DFT results

Formula, System, Functional, Remark, Mean length of the Sb atom's bonds to the host (in the third atomic layer) [Å]
clean InN(10-10) surface, "neutral Sb atom on N's site, 1.61 nm² surface cell", r2SCAN+rVV10, includes a rearrangement of the surface, 2.81